First-principles data

1. H-Si(111) surface with each top Si atom singly terminated, etch step (*Si)3Si(OH) + H2O(g) + H2O(g) → (*Si)2Si(OH)2 + *SiH + H2O(g) (H2O breaking the Si-Si back bond, with a second H2O as the proton's relay), computational cell spanning 1.15 nm² in the surface plane: transition-state theory on rev-vdW-DF2//r²SCAN+rVV10 (remark: r2SCAN+rVV10 missed its lab check on barriers) log10 of the elementary-step rate constant in s⁻¹ from the adsorbed state at T = 25 °C -26.8, log10 of the elementary-step rate constant in s⁻¹ from the adsorbed state at T = 250 °C -10.8, log10 of the elementary-step rate constant in s⁻¹ from the adsorbed state at T = 600 °C -2.3
2. amorphous SiO2 with 4.1 OH per nm², reaction O-H* + O-Hf(OMe)3* → (O)2Hf(OMe)2* + MeOH (later ligand exchange; following O-H* + Hf(OMe)4 → O-Hf(OMe)3* + MeOH; the grafted Hf is bonded to one O and two OH of the surface), 1.45 nm² cell: transition-state theory on RPBE//r²SCAN+rVV10 (remark: r2SCAN+rVV10 missed its lab check on barriers; one patch of a glass that a learned potential made; the products lie above the transition state) log₁₀ of the first-order rate constant for barrier crossing at 100 °C, in s⁻¹ 9.1, log₁₀ of the first-order rate constant for barrier crossing at 200 °C, in s⁻¹ 9.8, log₁₀ of the first-order rate constant for barrier crossing at 300 °C, in s⁻¹ 10.3, log₁₀ of the first-order rate constant for barrier crossing at 400 °C, in s⁻¹ 10.6
3. hydrogen-terminated (100) surface of Si0.5Ge0.5 (2×1 reconstruction, one H per dimer atom), reaction Si-H* + BCl3 → Si-BCl2* + HCl (ligand exchange on a hydrogen-ended surface), cell cross-section 1.22 nm² parallel to the surface: transition-state theory on ωB97M-V//r²SCAN+rVV10 with a CCSD(T) cluster correction (remark: not checked against measurements; one random arrangement of the alloy) log10 k_ads→TS (k in s⁻¹) at 300 °C -2.3, log10 k_ads→TS (k in s⁻¹) at 400 °C -0.1
4. β-Si3N4(0001) with 6.0 surface NH2 and 6.0 surface NH species per square nanometre, reaction N-H* + N-SiH2I* → (N)2SiH2* + HI (later ligand exchange; following N-H* + SiH2I2 → N-SiH2I* + HI; the grafted Si is bonded to one NH of the surface), cell cross-section 1.50 nm² parallel to the surface: transition-state theory on HSE06-D3(BJ)//r²SCAN+rVV10 (remark: r2SCAN+rVV10 missed its lab check on barriers; the products lie above the transition state) log₁₀ of the first-order rate constant for barrier crossing at 100 °C, in s⁻¹ 2.4, log₁₀ of the first-order rate constant for barrier crossing at 200 °C, in s⁻¹ 4.3, log₁₀ of the first-order rate constant for barrier crossing at 300 °C, in s⁻¹ 5.6, log₁₀ of the first-order rate constant for barrier crossing at 400 °C, in s⁻¹ 6.4
5. amorphous HfO2 surface with an OH density of 6.7 nm⁻², reaction O-Hf(NMe2)3* + H2O → O-Hf(NMe2)2(OH)* + HNMe2 (co-reactant's ligand exchange; following O-H* + Hf(NMe2)4 → O-Hf(NMe2)3* + HNMe2; the grafted Hf is bonded to one O and one OH of the surface), cell cross-section 1.19 nm² parallel to the surface: transition-state theory on ωB97M-V//r²SCAN+rVV10 (remark: r2SCAN+rVV10 missed its lab check on barriers; a barrierless path may exist; one patch of a glass that a learned potential made; the barrier may be largely the molecule's release from another site) log10 k_ads→TS (k in s⁻¹) at 100 °C 8.5, log10 k_ads→TS (k in s⁻¹) at 200 °C 9.4, log10 k_ads→TS (k in s⁻¹) at 300 °C 10.0, log10 k_ads→TS (k in s⁻¹) at 400 °C 10.4
6. bare Si(001)-2×1 surface with one C atom occupying the closest equivalent top-layer position that has no bond to the site, reaction Si2H6(g) → Si2H5* + H* (dissociative adsorption) at the two atoms of one dimer (bare Si and bare Si), cell cross-section 2.36 nm² parallel to the surface: transition-state theory on r²SCAN+rVV10 (remark: this method missed its lab check on barriers) log10 k_ads→TS (k in s⁻¹) at 800 °C 11.5, log10 k_ads→TS (k in s⁻¹) at 1000 °C 11.6
7. slab of GaN(10-10) with one OH adsorbed at each top-layer Ga site and one H at each top-layer N site, etch step *Ga + *OH + HF(g) + HF(g) → *Ga-F + HF(g) + H2O(g) (HF turning OH into H2O, with a second HF as the proton's relay), computational cell spanning 0.99 nm² in the surface plane: transition-state theory on HSE06-D3(BJ)//r²SCAN+rVV10 (remark: not checked against measurements; a higher saddle may lie on the way; the products lie above the transition state; the saddle covers only a later part of the step) base-10 logarithm of the rate constant k (s⁻¹) for crossing the activation barrier from the initial state of the reaction path at 25 °C 8.8, base-10 logarithm of the rate constant k (s⁻¹) for crossing the activation barrier from the initial state of the reaction path at 250 °C 10.2, base-10 logarithm of the rate constant k (s⁻¹) for crossing the activation barrier from the initial state of the reaction path at 600 °C 10.9
8. Cu(111) with 1.1×10¹⁴ F/cm² on its terrace, etch step *Cu + *F → CuF(g) (the Cu is an adatom, and takes F from the terrace), simulation cell with a 0.88 nm² cross-section parallel to the surface: transition-state theory on RPBE//r²SCAN+rVV10 (remark: not checked against measurements; the products lie above the transition state) log10 of the barrier-crossing rate constant in s⁻¹ at 25 °C 11.1, log10 of the barrier-crossing rate constant in s⁻¹ at 250 °C 11.9, log10 of the barrier-crossing rate constant in s⁻¹ at 600 °C 12.3
9. clean Si(001)-(2×1) under −1.5% biaxial strain, reaction Sb (second layer) + Si (top layer) → Sb (top layer) + Si (second layer) (direct exchange between the top two layers; the two bonded atoms swap places directly, with no adatom or vacancy to help), cell cross-section 2.29 nm² parallel to the surface: transition-state theory on HSE06-D3(BJ)//r²SCAN+rVV10 (remark: not checked against measurements; its electronic state is in doubt) log₁₀ of the first-order rate constant for barrier crossing at 400 °C, in s⁻¹ 6.8, log₁₀ of the first-order rate constant for barrier crossing at 600 °C, in s⁻¹ 8.3, log₁₀ of the first-order rate constant for barrier crossing at 800 °C, in s⁻¹ 9.2, log₁₀ of the first-order rate constant for barrier crossing at 1000 °C, in s⁻¹ 9.9
10. α-AlF3 (01-12) surface with one additional AlF3 unit on it, ligand transfer F* + Si(CH3)4 → CH3* + SiF(CH3)3, which hands CH3 to the added Al atom (originally bonded to 5 F), simulation cell with a 1.92 nm² cross-section parallel to the surface: transition-state theory on rev-vdW-DF2//r²SCAN+rVV10 (remark: r2SCAN+rVV10 missed its lab check on barriers; a higher saddle may lie on the way; the barrier may be largely the molecule's release from another site) log10 k_ads→TS (s⁻¹) at 150 °C, adsorbed state as reactant -2.0, log10 k_ads→TS (s⁻¹) at 250 °C, adsorbed state as reactant 1.0, log10 k_ads→TS (s⁻¹) at 350 °C, adsorbed state as reactant 3.0
11. otherwise H-terminated Si(001)-(2×1), reaction Cl* + H* → HCl(g) (recombinative desorption) at the two atoms of one dimer (Si-Cl and Sn-H), cell cross-section 2.36 nm² parallel to the surface: transition-state theory on RPBE//r²SCAN+rVV10 (remark: r2SCAN+rVV10 missed its lab check on barriers; the products lie above the transition state) log₁₀ of the first-order rate constant for barrier crossing at 400 °C, in s⁻¹ 0.0, log₁₀ of the first-order rate constant for barrier crossing at 600 °C, in s⁻¹ 3.0, log₁₀ of the first-order rate constant for barrier crossing at 800 °C, in s⁻¹ 4.9, log₁₀ of the first-order rate constant for barrier crossing at 1000 °C, in s⁻¹ 6.2
12. hydroxylated α-Al2O3(0001), with 5.1 terminal OH and 5.1 bridging OH per nm², etch step *Al + *OH + HF(g) → *Al-F + H2O(g) (HF turning OH into H2O), simulation cell with a 1.37 nm² cross-section parallel to the surface: transition-state theory on ωB97M-V//r²SCAN+rVV10 (remark: not checked against measurements; the products lie above the transition state) log10 k_ads→TS (s⁻¹) at 25 °C, adsorbed state as reactant 9.0, log10 k_ads→TS (s⁻¹) at 250 °C, adsorbed state as reactant 10.5, log10 k_ads→TS (s⁻¹) at 600 °C, adsorbed state as reactant 11.3